crystal & symmetry & system & theory & remark & result \\
\hline
CoRh2Te4 & - & (001)-cut slab, ~12 Å thick, indexed on the ordered crystal's axes, outermost Te replaced by S & HSE06 & - & density of states within about 0.2 eV of the Fermi energy 0.363 states/eV per atom \\
HfRu2Ge(110) slab & Fm-3m & 8.8 Å thick film & HSE06 & - & density of states within about 0.2 eV of the Fermi energy 0.291 states/eV per atom \\
Hf2Ni3Cu4 & C2/m & (001) surface, 6.0 Å film & HSE06 & - & density of states within about 0.2 eV of the Fermi energy 0.607 states/eV per atom \\
HfZr2TiTe8 & P2/m & two-dimensional structure, 2-layer slab & rev-vdW-DF2 & doubtful & density of states within about 0.2 eV of the Fermi energy 0.266 states/eV per atom \\
Ti4Ta4W3(110) slab & C2/m & 4.5 Å thick film & PBEsol & - & density of states within about 0.2 eV of the Fermi energy 1.406 states/eV per atom \\
La3ZnN & - & (11-20) film, about 11 Å thick (on the ordered crystal's own axes) & WC & - & density of states within about 0.2 eV of the Fermi energy 0.916 states/eV per atom \\
Ca3Al2Si2(010) slab & Immm & 4.5 Å thick film & r2SCAN & - & density of states within about 0.2 eV of the Fermi energy 0.823 states/eV per atom \\
Zr2PtGe2(001) slab & C2/m & 17.4 Å thick film & PBEsol & - & density of states within about 0.2 eV of the Fermi energy 0.666 states/eV per atom \\
Ni7Al(100) slab & I4/mmm & 5.2 Å thick film & PBEsol & - & density of states within about 0.2 eV of the Fermi energy 1.531 states/eV per atom; DOS spin polarization near EF -66.50 %; maximum site-projected spin moment 0.710 Bohr magnetons \\
Y3Sb2Te(11-20) slab & P-3m1 & 8.6 Å thick film & BLYP & - & density of states within about 0.2 eV of the Fermi energy 0.527 states/eV per atom \\
Co2AgCu & I4/mmm & (100) surface, 7.1 Å film & HSE06 & - & density of states within about 0.2 eV of the Fermi energy 0.328 states/eV per atom; DOS spin polarization near EF -31.05 % \\
Sc2NiAl & P4/mmm & - & PBEsol & - & density of states within about 0.2 eV of the Fermi energy 0.608 states/eV per atom; average vF 3.556 10⁵ m/s; Hill-averaged shear modulus GH 43.12 GPa; Hill Young's modulus EH 112.3 GPa; stiffness matrix element C11 146.1 GPa; stiffness matrix element C12 70.39 GPa \\